Computed values

Task: estimate the r2SCAN result for P2 S1 Zn4 (P4/mmm, #123) (remark: doubtful).
Answer: density of states within about 0.2 eV of the Fermi level 0.255 states/eV per atom

Q: What does PBEsol give for InGaAsSb (R3m) (+2% uniaxial strain along [0001], other dimensions held)?
A: The density of states within about 0.2 eV of the Fermi level is 0.128 states/eV per atom, the energy relative to the unstrained cell is 3.401 meV/atom and the uniaxial stress, positive in tension is 1.920 GPa.

Task: estimate the PBE result for tetragonal TaRu ((001) biaxial strain, ε = -2%).
Answer: density of states within about 0.2 eV of the Fermi level 1.011 states/eV per atom, mean Fermi velocity 5.101 10⁵ m/s, energy relative to the unstrained cell 12.04 meV/atom and mean in-plane stress, positive in tension -6.492 GPa

Q: What does r2SCAN give for GaBNSb (Pmn21)?
A: The density of states within about 0.2 eV of the Fermi level is 0.075 states/eV per atom.

Q: What does r2SCAN give for Si4 Ti1 V1 (F222, #22) (same cell size and shape as TiNbSi₄)?
A: The density of states within about 0.2 eV of the Fermi level is 0.328 states/eV per atom.

Q: What does LDA give for Co5 Cu3 (Fmm2, #42) ((010) biaxial strain, ε = -1%)?
A: The density of states within about 0.2 eV of the Fermi level is 1.028 states/eV per atom, the spin polarisation near the Fermi level is -64.72 % and the largest spin moment on one atom is 1.466 μB.

Q: What does LDA give for C2 Nb1 Ta1 (P4/mmm, #123)?
A: The density of states within about 0.2 eV of the Fermi level is 0.339 states/eV per atom and the mean Fermi velocity is 8.544 10⁵ m/s.

Task: estimate the PBEsol result for Mg1 O2 Pd1 (R3̄m, #166).
Answer: density of states within about 0.2 eV of the Fermi level 1.293 states/eV per atom and mean Fermi velocity 1.585 10⁵ m/s

Task: estimate the PBE result for Co1 Cu1 Ti6 (P6̄m2, #187).
Answer: density of states within about 0.2 eV of the Fermi level 1.388 states/eV per atom, spin polarisation near the Fermi level 1.44 % and largest spin moment on one atom 0.056 μB

Q: What does TPSS give for Ge3 Ni4 Si1 (Pm, #6) (+2% (001) biaxial strain, out-of-plane dimension fixed)?
A: The density of states within about 0.2 eV of the Fermi level is 0.309 states/eV per atom.

Q: What does PBE give for C2 Ge1 Pb3 (I4̄m2, #119) (remark: doubtful)?
A: The density of states within about 0.2 eV of the Fermi level is 0.423 states/eV per atom.

Q: What does rev-vdW-DF2 give for Ge1 Ti1 (R3̄m, #166)?
A: The density of states within about 0.2 eV of the Fermi level is 0.976 states/eV per atom and the mean Fermi velocity is 3.721 10⁵ m/s.